ZrGeSi(010) surface (space group Cmcm) | PBEsol | surface energy: 1.40 J/m²